Simulation summary

compound, symmetry, method, remark, energy of mixing from Fe3Co5Ni2 and Ru3Co5Ni2 in the Cm structure [meV/atom]
Co₅FeNi₂Ru₂, Cm, r²SCAN, doubtful: it includes the strain energy of another functional's geometry, 16.39